According to transition-state theory on rev-vdW-DF2//r2SCAN+rVV10, Mo(CO)6 adsorbed on a full inhibitor layer of octylphosphonic acid (bound by OctPO3H2 → PC8H18O3* + ½ H2; 5.0 per nm²) on bare TiN(100) (1.78 nm² cell, gas at 10 Pa) (remark: not checked against measurements; its electronic state is in doubt; with estimated vibrations) has a lg θ_eq for molecular adsorption at 250 °C, with no reactions considered of -10.3.
At the transition-state theory on r2SCAN+rVV10 level, the reaction Ru(cymene)(chd·H)* + H2 → Ru(chd·H)(H2)* + cymene (with further changes of bonds) on non-crystalline SiO2 (OH coverage 4.1 nm⁻²) carrying the adduct of O-H* + Ru(cymene)(chd) → O-Ru(cymene)(chd·H)* (1.45 nm² cell, gas at 10 Pa) (remark: not checked against measurements; one patch of a glass that a learned potential made; other bonds change too; the precursor's own reaction is doubtful; the slab has a lower form; with estimated vibrations) shows an E_A (Arrhenius) for volatile product desorption at 250 °C of 0.79 eV, a lg(A/s⁻¹), desorption of the gaseous product, T = 250 °C of 17.6 and a decadic logarithm of the rate constant for release of the gaseous product from the surface in s⁻¹ at 250 °C of 10.0.
At the HSE06-D3(BJ)//r2SCAN+rVV10 level, the reaction C6H15Si* + H2O → C6H16OSi + H* at a full inhibitor layer of butyl(dimethylamino)dimethylsilane (bound by SiMe2(nBu)(NMe2) + H* → SiC6H15* + C2H7N; 2.5 per nm²) on amorphous HfO2 surface with an OH density of 6.7 nm⁻² (1.19 nm² cell) (remark: r2SCAN+rVV10 missed its lab check on layers' densities and losses; one patch of a glass that a learned potential made; other bonds change too) shows a net reaction energy with reactants and products at infinite separation of 1.29 eV and an E_des of the gaseous product of 1.31 eV.
According to transition-state theory on rev-vdW-DF2//r2SCAN+rVV10, the reaction Ru(EtCp)2 → Ru(EtCp)* + EtCp* (Ru(EtCp)2 = bis(ethylcyclopentadienyl)ruthenium) at a full inhibitor layer of octylphosphonic acid (bound by OctPO3H2 → PC8H18O3* + ½ H2; 5.4 per nm²) on bare Cu(111) surface (1.48 nm² cell, gas at 10 Pa) (remark: not checked against measurements; a surface atom is drawn up, over an unknown barrier; from a constrained structure, not a true saddle; the inhibitors move aside, over an unknown barrier; with estimated vibrations) has a common logarithm of the forward reaction rate coefficient (per second, from the adsorbed state) at 250 °C of -73.8.
According to transition-state theory on r2SCAN+rVV10, the reaction C2H5S* → C2H4 + SH* at a full inhibitor layer of diethyl disulfide (bound by Et2S2 → 2 C2H5S*; 2.7 per nm²) on bare W(110) surface (1.48 nm² cell) (remark: this method missed its lab check on layers' densities and losses; the loss may only thin the layer; the product isn't quite the equation's; with estimated vibrations) has a log10(net TOF / s⁻¹) at 150 °C, without competing reactions of -12.8, a log10(net TOF / s⁻¹) at 250 °C, without competing reactions of -7.9, a log10(net TOF / s⁻¹) at 350 °C, without competing reactions of -4.6 and a log10(net TOF / s⁻¹) at 450 °C, without competing reactions of -2.2.
At the transition-state theory on optB88-vdW//r2SCAN+rVV10 level, the reaction Ru(acac)2(CO)2 → Ru(acac)2(CO)* + CO* (Ru(acac)2(CO)2 = bis(acetylacetonato)dicarbonylruthenium) at a full inhibitor layer of acetylacetone (enol) (bound by Hacac → C5H7O2* + ½ H2; 2.5 per nm²) on bare Ru(0001) surface (1.57 nm² cell, gas at 10 Pa) (remark: not checked against measurements; a higher saddle may lie on the way; from a constrained structure, not a true saddle; other bonds change too; with estimated vibrations) shows a log10(k_−1/s⁻¹) for the reverse step at 250 °C of 11.4.